Computed values

With harmonic transition-state theory on rev-vdW-DF2, we obtain for the reaction Rh(EtCp)(cod)* + O* → Rh(cod)* + cyclo[C(CH2CH3)CH(O)CHCHCH]* on Rh(100) (cod: 1,5-cyclooctadiene) (remark: this method missed its lab check on barriers; an adsorbed state has a lower form, perhaps behind a barrier; only an estimate, as no saddle converged) a log10 of the forward rate constant in s⁻¹ (200 °C, per site at unit coverages) of 5.2, a log10 of the forward rate constant in s⁻¹ (300 °C, per site at unit coverages) of 6.6 and a log10 of the forward rate constant in s⁻¹ (400 °C, per site at unit coverages) of 7.5. Calculations on the reaction Ir(C2H4)2(Cp)* + H* → Ir(C2H4)2* + CpH* on Ir(211) precovered with 5.5 H per nm² (slab area 1.82 × 10⁻¹⁴ cm² per cell) with harmonic transition-state theory on RPBE//rev-vdW-DF2 (remark: an adsorbate's ring lies on the surface, and has nearly left its metal; an earlier saddle may be higher; may be too fast, as any rise to the separated fragments isn't counted) yield a log10 of the forward rate constant in s⁻¹ (200 °C, per site at unit coverages) of 7.5, a log10 of the forward rate constant in s⁻¹ (300 °C, per site at unit coverages) of 8.5 and a log10 of the forward rate constant in s⁻¹ (400 °C, per site at unit coverages) of 9.2. With harmonic transition-state theory on r2SCAN+rVV10//rev-vdW-DF2, we obtain for the reaction cyclo[CCHCHCHCHCH]* → CHCHCHCHCHC* on Al/Ru-terminated RuAl(110) (remark: the same calculation in rev-vdW-DF2 missed its lab check on barriers; the slab's lower magnetic state isn't used) a log10 of the forward rate constant in s⁻¹ (200 °C) of 8.6, a log10 of the forward rate constant in s⁻¹ (300 °C) of 9.4, a log10 of the forward rate constant in s⁻¹ (400 °C) of 10.0 and a log10 of the backward rate constant in s⁻¹ (300 °C) of 6.9. Calculations on SiH<sub>2</sub>I<sub>2</sub>* dissociation to SiHI<sub>2</sub>* + H* on the Ru/Si termination of CsCl-type RuSi(110), O-precovered at 12.3 nm⁻² (slab area 0.97 × 10⁻¹⁴ cm² per cell) with harmonic transition-state theory on r2SCAN+rVV10//rev-vdW-DF2 (remark: the same calculation in rev-vdW-DF2 missed its lab check on clean surfaces' barriers; the surface itself rearranges; the layer rearranges into a lower form than its reference; it may split as it lands; the layer has a lower arrangement that the search missed; counts from the reactant's rearranged layer; the search may have missed a lower arrangement of the layer; may include a further rebuilding of the surface) yield a log10 of the forward rate constant in s⁻¹ (200 °C) of 1.6, a log10 of the forward rate constant in s⁻¹ (300 °C) of 3.5 and a log10 of the forward rate constant in s⁻¹ (400 °C) of 4.8.